MoW3ReS9Te (space group Cm); DFT-r2SCAN (remark: doubtful: it includes the strain energy of another functional's geometry); enthalpy of mixing ΔH_mix from the Cm end members Mo4ReS9Te and W4ReS9Te: 2.156 meV atom⁻¹
Mo2W2ReS9Te (space group Cm); DFT-r2SCAN (remark: doubtful: it includes the strain energy of another functional's geometry); enthalpy of mixing ΔH_mix from the Cm end members Mo4ReS9Te and W4ReS9Te: 0.319 meV atom⁻¹